First-principles data

| Compound | System | Functional | Remark | Result |
|---|---|---|---|---|
| clean TiN (100) facet | MoF6 adsorbed on a full inhibitor layer of butanethiol (bound by BuSH → C4H9S* + ½ H2; 5.6 per nm²), less one molecule per cell,, 1.78 nm² periodic slab model | r2SCAN+rVV10 | not checked against measurements; it binds more strongly between the inhibitors; the adsorbed precursor is ionized, so this holds only at about one per cell; the reference layer relaxed to a lower form | molecular adsorption energy (negative if bound) -1.12 eV |
| hydrogenated amorphous silicon carbonitride (SiCN:H) with 21% H (modelled as Si46N32C26H28) | reaction Si-N + H2O → Si-OH + H-N of one molecule with one Si-N bond, at one 1.84 Å bond picked for a low transition state, with the attacked Si bonded to 1 N and 3 C, and the leaving N to 3 Si at angles of 84° and 132° to the bond | transition-state theory on r2SCAN+rVV10 | not checked against measurements; the glass is a bond-switching model; this glass's gap and easiest reactions may be those of defects; no tunnelling or back reaction | log10 of the rate constant in s⁻¹ (once the molecule is beside the bond, 400 °C) 8.6; log10 of the rate per bond in s⁻¹ (in equilibrium with the gas at 1 bar, 400 °C) 4.6; log10 of the rate constant in s⁻¹ (once the molecule is beside the bond, 900 °C) 9.7; log10 of the rate per bond in s⁻¹ (in equilibrium with the gas at 1 bar, 900 °C) 4.7 |
| HF adsorbed on hydroxylated monoclinic ZrO2(-111), with 2.3 terminal OH, 2.3 bridging OH and 2.3 H2O per nm² | coverage 0.75 per nm², reacted: split into F (on Zr) and H (on O), 1 F-H bond opened | RPBE-D3//r2SCAN+rVV10 | not checked against measurements; other products may be lower | reactive adsorption energy from the gas (negative if exothermic) -1.42 eV |
| β-trisilicon tetranitride | Si on the N site (Si_N), charge 0, spin 1/2, on the N site with 3 Si at a mean 1.73 Å, about C3h symmetry, nucleus: Si with 3 Si at 2.12 Å, part of the defect and with the most spin | r2SCAN on HSE06 geometries | this charge is never the stable one | net spin on the atom (in its Voronoi cell) 0.569 electrons |
| bare copper(111) | RuO4 adsorbed on a full inhibitor layer of aniline (bound by aniline → C6H6N* + ½ H2; 5.4 per nm²), less one molecule per cell,, 1.48 nm² periodic slab model | r2SCAN+rVV10 | not checked against measurements; it binds more strongly between the inhibitors; the adsorbed precursor is ionized, so this holds only at about one per cell | molecular adsorption energy (negative if bound) -0.69 eV |
| α-cristobalite SiO2(101) surface with 4.9 single silanols/nm² | etch step (*O)2(*S)SiF + HF(g) + H2O(g) → (*O)2SiF2 + *SH + H2O(g) (HF breaking the Si-S back bond, with H2O as the proton's relay; S in place of one of the site's O neighbours), lateral cell size: 1.63 nm² | RPBE//r2SCAN+rVV10 | not checked against measurements | co-adsorption energy of both molecules before reaction (negative if bound) -0.64 eV; reaction energy (from the separated reactants to the separated products) 0.62 eV; reaction energy (from the separated reactants to the separated products, at the best site found) 0.56 eV; reaction energy (from the separated reactants to the adsorbed products, before desorption) 0.56 eV; desorption energy of the gaseous product 0.06 eV |
| gas-phase dissociative electron attachment e⁻ + AsH(NHMe)2 → As(NHMe)2 + H⁻ | - | r2SCAN-D4//ωB97X-D3(BJ) | not checked against measurements | thermochemical threshold energy at 0 K 2.14 eV |
| the transition state of the gas-phase silylation Ir(EtCp)(cod) + SiH4 → Ir(SiH3)(cod) + EtCpH | singlet path, step 1 of 2; EtCpH: 1-ethylcyclopentadiene, cod: 1,5-cyclooctadiene | ωB97X-D3(BJ) | - | Ir-C distance (bond that the reaction breaks) 2.17 Å; Ir-C Mayer bond order (bond that the reaction breaks) 1.60; H-Si distance (bond that the reaction breaks) 1.50 Å; H-Si Mayer bond order (bond that the reaction breaks) 0.82; Ir-Si distance (bond that the reaction forms) 2.97 Å; Ir-Si Mayer bond order (bond that the reaction forms) 0.19 |